## 4H-SiC in P63mc, B on C's site next to Sc on Si's site, 4H polytype, charge 0, on the C site with 4 Si at 1.88 to 1.90 Å and the Si site with 4 C at 1.88 to 1.89 Å, atom: B with 3 Si at 1.91 to 1.96 Å and 1 Sc at 2.22 Å, part of the defect
r2SCAN ΔSCF results
remark: such values missed their lab check, which had only other elements
initial-state part of the B 1s shift (relative to B on Si's site at charge -1): -0.51 eV